DFT results

LC-ωPBE gives the Ru_Zn defect in wurtzite ZnS (on 1 of 18 sublattice sites) (remark: doubtful: a missing or small moment may come from starting with too little spin, or none) a computed widest band gap in the vicinity of the Fermi level of 3.566 eV, a computed ε(lowest unoccupied) − ε(highest occupied) of 0.000 eV, a net spin magnetic moment per cell of 2 Bohr magnetons and a maximum atom-resolved spin moment of 1.468 Bohr magnetons. As measured, undoped ZnS (2H, P63mc) has a band gap of 3.91 eV (2 K, gap at Gamma). GGA-PBEsol predicts that the N_O defect (site 3 of 5) in monoclinic Lu2TiSiO7 [No. 8] (on 1 of 21 sublattice sites) has a net spin magnetic moment per cell of 1 Bohr magnetons and a maximum atom-resolved spin moment of 0.498 Bohr magnetons. OFR2 predicts that orthorhombic MgCd2Se3 [No. 44] has a computed widest band gap in the vicinity of the Fermi level of 1.342 eV and a computed ε(lowest unoccupied) − ε(highest occupied) of 1.342 eV. HSE gives MgFe3C [R-3m] a maximum atom-resolved spin moment of 2.619 Bohr magnetons. GGA-PBEsol predicts that AlGaTe5 [I-4] has a directionally averaged hole effective mass (harmonic mean) of 0.381 m0, a modulus of rigidity (Hill average) of 19.66 GPa, an E_Hill of 45.67 GPa, a highest phonon frequency at q = 0 for the cell used in the calculation of 314.6 1/cm, an energy relative to the composition-weighted average of Ga2Te5 and Al2Te5 in their I4/m forms of 0.957 meV per atom and a Poisson's ratio (Voigt–Reuss–Hill average) of 0.161. HSE predicts that the Sb_Si defect in monoclinic Cu2ZnSiSe2Te2 [No. 5] (on 1 of 4 sublattice sites) has a computed widest band gap in the vicinity of the Fermi level of 0.452 eV and a computed ε(lowest unoccupied) − ε(highest occupied) of 0.000 eV. MACE-MPA-0 (machine-learned potential) gives the (010) surface of V5Si [Cmmm] (6.1 Å film) a surface energy γ of 3.00 J/m². HSE gives the Bi_Ni^0 defect in hexagonal Ni3In2Bi [No. 187] (36-atom supercell, referenced to the pure elements) (remark: doubtful: it includes the strain energy of another functional's geometry) a defect formation enthalpy ΔHf of 3.58 eV. GGA-PBEsol gives a (001) slab of orthorhombic YCoGe2 [No. 63] (4.1 Å thin film) a work function Φ of 4.14 eV. r²SCAN gives monoclinic Au2Cu2AlIn3Te8 [No. 5] a me* of 0.04 m0. r²SCAN predicts that the V_Sc^0 defect (13-fold site) in rhombohedral Sc2Ni3Sn2 [No. 160] (periodic cell with 28 atoms) has a density of states N(E) averaged over approximately EF ± 0.4 eV of 0.675 states/eV per atom. GGA-PBEsol predicts that rhombohedral Co4Pd8Ni3Pt [No. 160] has a mean atomic volume of 13.0 A^3/atom. MACE-MPA-0 (machine-learned potential) predicts that MgNbOsGa [F-43m] has a ΔHf of -0.17 eV/atom. HSE predicts that the Li_Pd defect (next to 8 Pd and 4 Pt) in tetragonal Pt2Pd3 [No. 139] (on 1 of 15 sublattice sites) has a ΔE_sub of -1.53 eV. HSE predicts that a (110) slab of tetragonal ordered Ga0.2Al0.8N [No. 87] (4.6 Å thin film) has an average nearest-neighbour interatomic distance of 1.899 Å, a slab thickness d between the centres of the outermost atoms of 3.736 Å and a minimum distance between any two atoms of 1.831 Å. r²SCAN gives the P_S defect in tetragonal BeZnS2 [No. 115] (on 1 of 16 sublattice sites) a lattice parameter along the a axis of 3.597 Å, a c of 5.237 Å, an average distance from the dopant site to its 4 nearest neighbors of 2.247 Å and a relative change in volume per atom of 0.281 %. r²SCAN predicts that the Pt_Rh defect in rhombohedral BiRhF6 [No. 148] (on 1 of 4 sublattice sites) has a net spin magnetic moment per cell of 1 Bohr magnetons and a maximum atom-resolved spin moment of 0.614 Bohr magnetons. rev-vdW-DF2 gives the Se_S^0 defect (site 2 of 3) in a sheet of NbWS3Se (periodic cell with 36 atoms) (remark: doubtful) a work function Φ of 5.91 eV. GGA-PBEsol gives a (001) slab of monoclinic Rh2Ga5 [No. 15] (7.1 Å thin film) an average nearest-neighbour interatomic distance of 2.489 Å, a slab thickness d between the centres of the outermost atoms of 5.919 Å and a minimum distance between any two atoms of 2.472 Å. PET-MAD-S 1.6 (machine-learned potential) predicts that orthorhombic Ga2BN2P [No. 44] has a mean atomic volume of 11.6 A^3/atom. WC gives a (100) slab of tetragonal Ta3Al2 [No. 127] (13.8 Å thin film) a density of states N(E) averaged over approximately EF ± 0.2 eV of 0.605 states/eV per atom. HSE predicts that tetragonal MgV2Rh3 [No. 123] (remark: doubtful: it includes the strain energy of another functional's geometry) has a ΔHf of -0.51 eV/atom. optB86b-vdW gives an isolated sheet of TaW2S4Se2 (remark: doubtful) a work function Φ of 5.49 eV. r2SCAN+rVV10 predicts that a (10-10) slab of hexagonal Zr3MnAl3Si2 [No. 189] (22.7 Å thin film) has a surface energy γ of 1.89 J/m². v2-sregTM predicts that orthorhombic Sc5ZrRh6 [No. 65] has a density of states N(E) averaged over approximately EF ± 0.4 eV of 0.517 states/eV per atom. r2SCAN+D3(BJ) gives an isolated sheet of monoclinic Hf2TaS4Se2 [No. 12] (4L) an average nearest-neighbour interatomic distance of 2.526 Å, a geometric thickness (center to center of the outermost atoms) of 21.46 Å and an average layer spacing d_avg of 6.064 Å. PET-MAD-S 1.6 (machine-learned potential) predicts that tetragonal Ta5W4Cu [No. 123] has a ΔHf of -0.03 eV/atom. SG4 predicts that the Si_O defect (6-fold site) in T′-La2CuO4 (on 1 of 20 sublattice sites) (remark: doubtful: the cell's symmetry or starting geometry may have kept it from a lower structure) has a density of states N(E) averaged over approximately EF ± 0.4 eV of 0.161 states/eV per atom. GGA-PBEsol predicts that the Au_Pt defect in tetragonal MgLaPt [No. 129] (on 1 of 8 sublattice sites) has a density of states N(E) averaged over approximately EF ± 0.4 eV of 0.691 states/eV per atom. r2SCAN+SOC predicts that a (100) slab of orthorhombic NbPtPd4 [No. 65] (7.8 Å thin film) has a computed Eg of 0.00 eV. PBEsol+D3 predicts that a (100) slab of orthorhombic InAl2As3 [No. 31] (12.3 Å thin film) (remark: doubtful: it includes the strain energy of another functional's geometry) has a surface energy γ of 0.87 J/m². evGW0@r2SCAN gives the F_O defect (next to 5 Li and 1 Ru) in monoclinic Li3RuO4 [No. 13] (on 1 of 16 sublattice sites) a computed widest band gap in the vicinity of the Fermi level of 2.143 eV and a computed ε(lowest unoccupied) − ε(highest occupied) of 2.143 eV.